First-principles data

crystal, symmetry, system, method, remark, result
the gas-phase ligand exchange Al(CH3CH(CH3)O)(CH3)2 + SiH2Cl2 → Al(CH3CH(CH3)O)(CH3)Cl + SiH2ClCH3, -, -, ωB97M-V//ωB97X-D3(BJ), not checked against measurements, "enthalpy of activation at 298 K (singlet pathway, from separated reactants) 64.8 kJ mol⁻¹"
the gas-phase ligand exchange HfCl4 + SiH2Cl2 → HfHCl3 + SiHCl3, -, -, transition-state theory with Eckart tunneling on r²SCAN-D4//ωB97X-D3(BJ), not checked against measurements; a lower saddle may exist, log₁₀ of the rate coefficient in cm³ molecule⁻¹ s⁻¹ at 100 °C in the high-pressure limit -31.9; log₁₀ of the rate coefficient in cm³ molecule⁻¹ s⁻¹ at 200 °C in the high-pressure limit -28.3; log₁₀ of the rate coefficient in cm³ molecule⁻¹ s⁻¹ at 300 °C in the high-pressure limit -26.0; log₁₀ of the rate coefficient in cm³ molecule⁻¹ s⁻¹ at 400 °C in the high-pressure limit -24.3
Ba2 Nb5 O9, P4/mmm, r2SCAN-relaxed structure, r²SCAN + spin-orbit coupling + Boltzmann transport with a constant relaxation time, the same calculation in r2SCAN missed its lab check on Hall coefficients for a constant mean free path; so anisotropic that a polycrystal's value can lie far from the mean, "low-field Hall coefficient R_0 for H ∥ a at T = 295 K -6.66 ×10⁻¹⁰ m³/C; 295 K low-field ordinary Hall coefficient (B along c, electrons negative, holes positive) -3.25 ×10⁻¹⁰ m³/C; ordinary R_H at 295 K (low-field limit, directional average, negative if electron-like) -5.52 ×10⁻¹⁰ m³/C"
"hydroxylated α-Al2O3(0001), with 15.3 bridging OH per nm²", -, "N atom (in C6H6N; bonded to H and C, and to 2 Al of the surface; donating 2 H bonds to O) of the adsorbed product of the step OH* + aniline → NHPh* + H2O, coverage 0.73 per nm²", r²SCAN ΔSCF on r²SCAN+rVV10 geometries, the product may have lower forms, binding energy E_b of the nitrogen 1s level with respect to the vacuum level of the surface without adsorbates (calibrated to one measured line) 401.53 eV
"H2O2 adsorbed on hydroxylated bixbyite Y2O3(111), with 3.1 bridging OH per nm²", -, "coverage 0.52 per nm², intact", r²SCAN+rVV10, "at best metastable, as a reacted form is lower in r2SCAN+rVV10; a bond of the surface opens", "shortest O(adsorbate)-Y(surface) bond length 2.42 Å; shortest hydrogen bond (O-H···O), adsorbate H to acceptor 1.53 Å; maximum change in O–H bond length upon adsorption 0.063 Å; largest change in oxygen-oxygen bond length on adsorption 0.012 Å"
"(2×1)-reconstructed Si(100) surface with one Si–OH and one Si–H per dimer, all Si–OH on the same side of the row", -, "N atom (in C5H9N2, which has no bond to the surface; bonded to 3 C; one of 2 alike) of reacted 1,3-dimethylimidazol-2-ylidene (turned into C5H9N2 (with H from the slab, with no bond to the surface)), coverage 0.85 × 10¹⁴ cm⁻²", r²SCAN+rVV10, other products may be lower, min. N-C bond distance 1.33 Å; maximum N–C bond length 1.46 Å; z coordinate relative to the highest non-hydrogen atom of the slab without adsorbate 1.7 Å
NiAl(110) (clean surface), -, "C atom (bonded to 2 H, and to 2 Ni and Al of the surface) of intact adsorbed CH2, coverage 1.08 × 10¹⁴ cm⁻²", RPBE ΔSCF on r²SCAN+rVV10 geometries, not checked against measurements, "ΔE_B(C 1s) relative to C bound to 4 H in CH4(g), with the adsorbate-free work function φ added to the Fermi-referenced E_B -3.12 eV"
W, Im-3m, "free-standing 1.12 nm thick (110) film, 5 atomic layers, 300 K, current along [001]", RPBE on rescaled r²SCAN geometries, not checked against measurements, "ballistic conductance per unit width G/W 17.5 G₀/nm; ballistic conductance per unit area 1.20 ×10¹⁵ S/m²; (G_bal/A)/(G_bal/A)_bulk 1.33; bulk-normalized conductivity (CRTA, same τ as bulk) 1.07"
"antipolar orthorhombic (Pbca) ZrO2 with Ce on 6.25% of the cation sites, with the dopants filling adjacent cation planes in turn, normal to the polar phase's c axis", -, unstrained Zr30Ce2O64 supercell, r²SCAN+rVV10, -, average volume per cation 34.12 Å3
Ta(Hf) substitutional point defect at the 180° domain wall with (010) wall plane in FE orthorhombic Pca2_1 Hf0.5Zr0.5O2, -, "Pbca-like DW, reversed tetragonal mode, in-register polar layers, c-layered cations, q = +1, defect at nonpolar parent position (0, 0, 0), A_DW = 53 Å² per defect, DW motion via the through-cation-plane O path", LDA on r²SCAN+rVV10 geometries, not checked against measurements, intrinsic domain-wall motion barrier (no defect) for the same wall area 0.766 eV
non-crystalline InGaZnO4, -, "O atom (bonded to 1 In, 1 Ga and 1 Zn; 3.35 Å from the defect) at an O vacancy holding one H (charge +1; as H on metal; the missing O was bonded to 1 In, 2 Ga and 1 Zn; nearest metals Ga at 1.9 Å, Zn at 2.1 Å, In at 2.3 Å, Ga at 2.5 Å and Ga at 2.9 Å)", HSE06 on r²SCAN geometries, such values missed their lab check; a learned potential made the glass, ¹⁷O NMR quadrupolar coupling parameter C_Q 5.69 MHz
breakdown of Ir(C2H4)F5 already adsorbed on Al/Ir-terminated IrAl(110) into IrF5* and C2H4*, -, -, harmonic transition-state theory on optB88-vdW//rev-vdW-DF2, "the same calculation in rev-vdW-DF2 missed its lab check on barriers; only an estimate, as no saddle converged", "200 °C forward rate constant, log10(k/s⁻¹) 11.7; 300 °C forward rate constant, log10(k/s⁻¹) 12.2; 400 °C forward rate constant, log10(k/s⁻¹) 12.6; log10 of the backward rate constant in site⁻¹ s⁻¹ at 300 °C and unit coverages 2.5"
a-HfO2 between two Ti3AlC(001) contacts, -, O atom (bonded to 3 Hf at 2.06 to 2.07 Å; 2.4 Å from the defect's centre; 3.9 Å into the amorphous HfO2 from the electrode's outer plane) at an O vacancy (1.8 Å into the amorphous HfO2 from the electrode's outer plane) in a stack, LAK ΔSCF on r²SCAN geometries, atoms' shifts narrowly missed their lab check; one small model of the interface; the stack's own moments are left out; the oxide's binding energies are probably too high, "O 1s BE (vs. E_F, calibrated to one measured line) 530.82 eV"
clean β-Si3N4(0001) slab, -, "C atom (in C2H5S; bonded to 3 H and C) of reacted EtSH (split into C2H5S (on N and Si) and H (on Si)), coverage 0.67 × 10¹⁴ cm⁻²", HSE06 ΔSCF on r²SCAN+rVV10 geometries, "not checked against measurements; the surface is metastable, as it has a lower form; other products may be lower", C 1s XPS chemical shift from C bound to 3 H and one C in gas-phase CH3CH2SH -0.12 eV
"free-standing (101)-oriented anatase TiO2 film (I41/amd, 4 cation layers thick)", -, "(2×1) cell, 4 H2O(ads)/39 Å² on each side", one-shot HSE06 on r²SCAN+rVV10 orbitals and geometries, not checked against measurements; some molecules are loosely bound and turn easily; sensitive to the arrangement of H; the k-mesh can miss a band edge, energy from the valence band maximum to the vacuum level (average of both surfaces) 8.31 eV
MoSi2, I4/mmm, Rh on Si's site, r²SCAN, -, relaxation volume in a 225-site supercell 5.3 Å3; distance from the point-defect atom to the closest silicon atom 2.46 Å; off-center displacement of the Rh defect atom 0.13 Å; Bader charge on the Rh point-defect atom -0.84 e
hydrogen interstitial (H_i) in amorphous In-Zn oxide with In:Zn = 1:2, -, "E_F − E_CBM = 0, Δμ = 0 with respect to ½H2", HSE06, a learned potential made the glass; not checked against measurements, "standard deviation among samples of the formation energy at the energetically most favorable site, charge +1 0.14 eV; SD over samples of E_f at the most stable site (q = -1, hydride only at q = -1) 0.12 eV"
gas-phase reaction Ti(MeCp)(NMe2)3 → Ti(MeCp)H(NMe2)2 + MeN=CH2, -, -, transition-state theory on ωB97M-V//PBE0-D3(BJ), not checked against measurements, log10 k_uni (s⁻¹) in the high-pressure limit at 200 °C -11.2; log10 k_uni (s⁻¹) in the high-pressure limit at 300 °C -7.1; log10 k_uni (s⁻¹) in the high-pressure limit at 400 °C -4.1
hydroxylated (-111)-oriented monoclinic HfO2 surface with 2.3 × 10¹⁴ terminal and 2.3 × 10¹⁴ bridging OH per cm², -, "band of the wag of CH2 bonded to C and S (mixed with the rock of CH3 bonded to C; one mode per cell) at the reacting site after the step OH* + EtSH → SEt* + H2O, cell area 1.3 nm²", PBEsol, "not checked against measurements; the product may have lower forms; rough, from few k-points", in-plane infrared intensity I_x + I_y per cell 21 km/mol
formation of [FeF5(H2O)]²⁻ from [FeF4(H2O)2]⁻ and F⁻ with loss of H2O in aqueous solution, -, -, PBE0-D3(BJ)/SMD//B3LYP-D4 with 12 explicit outer waters, the same calculation in ωB97M-V/SMD missed its lab check; the method's mean absolute error on like measurements is 2.2 log units, log K for binding at 25 °C -1.4
gas-phase reaction NbMe5 + NH3 → NbMe4(NH2) + CH4, -, -, CCSD(T)//PBE0-D3(BJ), not checked against measurements, "heat of reaction at 298 K (ΔH, negative if exothermic) -104.6 kJ mol⁻¹"
O vacancy near the interface of SiO2 on polar 4H-SiC surfaces, -, "0.9 Å deep in amorphous SiO2 measured from interface 1, SiO2 on the (0001) Si face of 4H-SiC, site bonded to 2 Si atoms", TASK, one site in one model; one charge is only metastable; the same calculation in HSE06 missed its lab check, (+2/0) charge transition level above the VBM of 4H-SiC -0.18 eV; (+1/0) charge transition level above the VBM of 4H-SiC -0.55 eV
"TiCl4-adsorbed hydroxylated m-ZrO2 (001) surface, 7.5 bridging OH groups/nm²", -, "molecular adsorbate, areal density 0.93 nm⁻²", rev-vdW-DF2//r²SCAN+rVV10, "not checked against measurements; at best metastable, as a reacted form is lower in r2SCAN+rVV10", binding energy to the surface (negative if bound) -1.74 eV
insertion reaction GeCl4 + SiH2 → GeCl3SiH2Cl in the gas phase, -, -, ωB97X-D3(BJ), -, molar reaction entropy Δ_rS at T = 298 K and p = 1 bar -133.9 J/(mol K); ΔZPVE from reactants to products 16.5 kJ mol⁻¹
"single Bi atom on S-deficient freestanding monolayer 1H-WS2, one S atom removed from the top surface", -, -, rev-vdW-DF2 on r²SCAN+rVV10 geometries, the same calculation in r2SCAN+rVV10 missed its lab check, "binding strength at the deepest site, measured from the isolated atom (positive if bound) 2.81 eV; penetration transition-state energy vs. free atom 6.44 eV; ΔE at the most stable site, relative to an adatom on the defect-free sheet -2.48 eV; energy difference between the penetration transition state and an adatom on the pristine sheet, positive if the transition state is higher 6.76 eV"
"initially bare Si0.5Ge0.5(100), with buckled dimers (p(2×2)), after adsorbing 6.5 F per nm²", -, 1.23 nm² surface cell, r²SCAN+rVV10, "a rebuilt layer, which a real surface needn't reach; one random arrangement of the alloy", "mean Bader charge of lifted surface Si bonded to 3 F from the added atoms, before modification 0.03 e; mean Bader charge after the modification, lifted surface Si bonded to 3 F of the added atoms 2.63 e"
amorphous oxide with a metal composition of In:Ga:Zn = 1:3:6, -, "Zn atom (neighbours O at 1.92, 2.00 and 2.07 Å; nearest metal Ga at 2.89 Å; 1.8 Å from the defect) with the most spin in its sphere at an O vacancy (charge +1; the missing O was bonded to 1 In, 1 Ga and 2 Zn; nearest metals Zn at 1.8 Å, Zn at 1.9 Å, Ga at 2.3 Å, In at 2.5 Å and Zn at 2.8 Å)", LAK on r²SCAN geometries, not checked against measurements; a learned potential made the glass; the isotropic part lacks core polarization; this form is never the stable one in HSE06, ⁶⁷Zn Fermi contact coupling constant 285 MHz; smallest-magnitude principal component of the zinc-67 hyperfine interaction 274 MHz; principal value of A(⁶⁷Zn) with the second-largest magnitude 276 MHz; principal value of A(⁶⁷Zn) with the largest magnitude 303 MHz
the reaction CH2C(C)CH2O* → CH2C(C)CHO* + H* on Ru(10-15), -, -, harmonic transition-state theory on optB88-vdW//rev-vdW-DF2, the same calculation in rev-vdW-DF2 missed its lab check on barriers, "200 °C forward rate constant, log10(k/s⁻¹) 6.1; 300 °C forward rate constant, log10(k/s⁻¹) 7.2; 400 °C forward rate constant, log10(k/s⁻¹) 8.1; log10 of the backward rate constant in site⁻¹ s⁻¹ at 300 °C and unit coverages 4.0"
Hf1 Si1, Pnma, Si-rich by 0.2 at.%, PBEsol + transition-state theory with r²SCAN vibrations, the same calculation in r2SCAN missed its lab check on diffusion in compounds; a lower path may exist, "E_a(Hf, ∥ c, 300 °C) for net transport, non-tracer 3.86 eV; log10 of the mass-transport (non-tracer) diffusion coefficient of Hf along the c axis in cm²/s at 100 °C -57.2; log10 of the mass-transport (non-tracer) diffusion coefficient of Hf along the c axis in cm²/s at 300 °C -39.0; log10 of the mass-transport (non-tracer) diffusion coefficient of Hf along the c axis in cm²/s at 400 °C -33.9"
bilayer-stepped 4H-SiC(000-1) surface covered with adsorbed hydrogen, -, "band of the Si-H stretch of SiH3 bonded to Si (3 modes per cell) at the reacting site after the step SiH2(g) + H* → SiH3* (at a surface Si atom at a step's edge; with very narrow terraces), cell area 2.6 nm²", r²SCAN+rVV10, the product may have lower forms, mean length of the bonds involved in the stretch 1.490 Å; axial component of the bond's Cartesian interatomic force constant 16.2 eV/Å²
"NH2/NH3-terminated AlN(0001) (3:1, one adsorbate on each top Al atom)", -, "Cl atom (no bond to the surface; accepting 3 H bonds from N) of reacted HCl (split into Cl (with no bond to the surface) and H (on N)), coverage 1.00 × 10¹⁴ cm⁻²", r²SCAN ΔSCF on r²SCAN+rVV10 geometries, "its lab check passed, but had no case like this; the slab has an unscreened polarization field; the slab's own field lowers the top's lines by roughly 0.55 eV against the substrate's; other products may be lower", binding energy E_b of the chlorine 2p3/2 level with respect to the vacuum level of the surface without adsorbates (calibrated to one measured line) 200.77 eV
H3O⁺-promoted hydrolysis of the B-F bond of [B(OH)2F-F]⁻ in water, -, "3 extra explicit H2O, [etchant] = 1 M, dissociative mechanism", PBE0-D3(BJ)/SMD//B3LYP-D4, this method missed its lab check, "overall free-energy barrier ΔG‡ (25 °C, largest climb from the reactants or any earlier minimum) 49.5 kJ mol⁻¹; lg(k/s⁻¹) per bond from Eyring theory at 25 °C and c(etchant) = 1 mol/L 4.1"